DFT results

a shorted capacitor of polar (Pca21) Hf0.5Zr0.5O2 (001) between Ti-ended TiN(111) electrodes, 8 cation planes thick, ordered alloy, rock-salt TiN strained to fit the film, abrupt single-domain model, polarization counted from cubic fluorite, with 1 O added for each outermost cation at its top interface, polarized away from the top interface by RPBE on r2SCAN+rVV10 geometries (remark: the same calculation in HSE06 missed its lab check; the film became distorted at an interface) -> electron Schottky barrier height with polarization pointing toward the interface 0.30 eV
orthorhombic (Pca2_1) Hf0.5Zr0.5O2(111) ferroelectric capacitor with Ru(0001) electrodes at zero bias, 6 cation planes thick, ordered alloy, hcp Ru strained to the oxide's in-plane lattice, abrupt single-domain model, P relative to fluorite (cubic), top Ru electrode with its interface plane replaced by Mo, P away from the top interface by r2SCAN+rVV10 (remark: the same calculation in HSE06 missed its lab check) -> Φ_n (P pointing away from the interface) 1.17 eV, electron Schottky barrier height with polarization pointing toward the interface 2.05 eV, hole barrier Φ_h at the interface with negative bound polarization charge 3.43 eV, hole barrier height for polarization directed toward the interface 2.55 eV
parallel-plate capacitor of wurtzite-type Al0.67Sc0.33N(0001) with both Mo(110) plates grounded, 8 cation planes thick, ordered alloy with zigzag chains of the rarer cation, bcc Mo strained to fit the film, abrupt single-domain model, with Sc in place of all the outermost cations at its top interface, polarized toward the top interface by HSE06 band edges on the r2SCAN+rVV10 line-up (remark: this method missed its lab check) -> Φ_n (P pointing away from the interface) 1.35 eV, electron Schottky barrier height with polarization pointing toward the interface 2.62 eV, hole barrier Φ_h at the interface with negative bound polarization charge 2.95 eV, hole barrier height for polarization directed toward the interface 1.68 eV